DFT results

Q: What does PBEsol give for hexagonal Br$_{3}$CsPd (P6$_{3}$/mmc, #194) (using the CsNiBr$_{3}$ cell parameters)?
A: The electronic DOS in a window of about ±0.2 eV centered on the Fermi energy is 0.935 states/eV per atom.

Task: estimate the r2SCAN result for cubic PdPtTa$_{6}$ (Pm-3, #200).
Answer: volume per atom 17.3 Å³/atom

Task: estimate the HSE06 result for orthorhombic ordered In$_{0.4}$Al$_{0.6}$As$_{0.6}$Sb$_{0.4}$ (Imm2, #44) ((001) in-plane biaxial strain of +1%).
Answer: calculated E$_{g}$^dir 1.032 eV, E$_{strain}$ 1.431 meV atom⁻¹ and avg. in-plane stress (+ = tension) 0.897 GPa

Task: estimate the HSE06+D3 result for trigonal ordered In$_{0.5}$Al$_{0.5}$S$_{0.25}$Te$_{0.75}$ (P3m1, #156) ((0001) in-plane biaxial strain of +1%).
Answer: ε$_{⊥}$ (normal to the (0001) plane) -0.709 %

Q: What does PBEsol give for Ag6AsPO8 (R3) (-4.5% biaxial strain in the (10-10) plane, other dimensions held)?
A: The E$_{strain}$ is 32.94 meV atom⁻¹ and the avg. in-plane stress (+ = tension) is -8.820 GPa.

Q: What does BEEF-vdW give for ZrRuCo4 (F-43m) (+2% biaxial strain in the (001) plane)?
A: The electronic DOS in a window of about ±0.2 eV centered on the Fermi energy is 1.107 states/eV per atom, the spin polarization P close to the Fermi level is -61.54 % and the largest on-site spin moment is 1.502 μB.

Q: What does PBEsol give for monoclinic ordered Ag$_{2}$FeSnSe$_{3.5}$S$_{0.5}$ (Pm, #6)?
A: The volume per atom is 24.8 Å³/atom.

Q: What does EAM (force field) give for monoclinic Cu$_{2}$Pd (C2/m, #12) (at a pressure of 16 GPa)?
A: The volume per atom is 11.7 Å³/atom.

Q: What does EAM (force field) give for tetragonal Mo$_{4}$W$_{3}$ (I4/mmm, #139)?
A: The bulk modulus K is 295 GPa.

Q: What does HSE06 give for KGaS2 (I-42d)?
A: The calculated E$_{g}$^dir is 3.772 eV and the hole effective mass (harmonic mean over directions) is 0.820 m_e.

Q: What does SevenNet-0 (machine-learned potential) give for YCu2Ga2 (P4/nmm) (remark: without LO-TO splitting)?
A: The highest-frequency Γ mode without LO–TO splitting is 229 cm⁻¹.

Q: What does r2SCAN give for orthorhombic tin monoxide (SnO) (Pmn2$_{1}$, #31) (under +3.6% shear between [001] and [010])?
A: The hole effective mass (harmonic mean over directions) is 0.718 m_e.

Q: What does HSE06 give for tetragonal Co$_{2}$Pt$_{5}$Zr (I4/mmm, #139) (spin-paired calculation)?
A: The electronic DOS in a window of about ±0.4 eV centered on the Fermi energy is 0.507 states/eV per atom and the energy relative to the ferromagnetically initialized state is 2038 meV per Co atom.

Q: What does LDA give for C2H4As4 (Cc) (remark: doubtful)?
A: The hole effective mass (harmonic mean over directions) is 1.248 m_e.

Task: estimate the optB88-vdW result for tetragonal FeMnNi$_{4}$Pd$_{2}$ (P4/mmm, #123) ((001) in-plane biaxial strain of +1%).
Answer: electronic DOS in a window of about ±0.2 eV centered on the Fermi energy 0.737 states/eV per atom, spin polarization P close to the Fermi level -40.09 % and largest on-site spin moment 3.470 μB

Task: estimate the r2SCAN result for CaScIrPt (Amm2) (remark: doubtful: it relaxed to a cell whose proportions differ from the given one's by over 8%).
Answer: lowest optical-branch frequency at the BZ center (negative for an imaginary mode) 69.83 cm⁻¹

Q: What does PBEsol give for orthorhombic Au$_{5}$Cr$_{3}$ (Cmmm, #65) ((001) in-plane biaxial strain of -3%) (remark: not the ground state)?
A: The total magnetic moment per atom is 1.48 μB per atom.

Q: What does LDA give for monoclinic ClSV (C2/m, #12) (-2.4% [010] uniaxial strain) (remark: doubtful: the average over energy may be far from the value at the Fermi level itself, and can even change the other way)?
A: The electronic DOS in a window of about ±0.2 eV centered on the Fermi energy is 0.687 states/eV per atom.

Q: What does r2SCAN give for PtAgCuAl (Pmmm)?
A: The a is 3.592 angstrom, the unit-cell parameter b is 3.868 angstrom, the lattice parameter c is 4.147 angstrom, the ρ$_{calc}$ is 11.34 g/cm^3 and the average distance from each atom to its closest neighbor is 2.639 angstrom.

Task: estimate the GW (G0W0 from r2SCAN) result for orthorhombic octasulfur monoxide (S$_{8}$O) (Pca2$_{1}$, #29) (at a pressure of 8 GPa).
Answer: calculated band gap 2.86 eV

Q: What does PBEsol give for C15 CaNi2 (Fd-3m)?
A: The ν (Hill average) is 0.301, the polycrystalline longitudinal sound velocity is 5.350 km/s, the transverse sound velocity v$_{t}$ of the polycrystalline aggregate is 2.854 km/s and the θ$_{D}$ from the mean sound velocity is 387.4 K.

Task: estimate the HSE06 result for cubic InLiNbRh (F-43m, #216) (using the LiNbRhAl cell parameters).
Answer: calculated band gap 1.10 eV

Q: What does WC give for KH2PO3Te (Cm)?
A: The volume per atom is 16.5 Å³/atom.

Q: What does LDA (VWN) give for tetragonal Cr$_{7}$Ru (I4/mmm, #139) (remark: doubtful: a missing or small moment may come from starting with too little spin, or none)?
A: The electronic DOS in a window of about ±0.2 eV centered on the Fermi energy is 1.307 states/eV per atom and the largest on-site spin moment is 0.000 μB.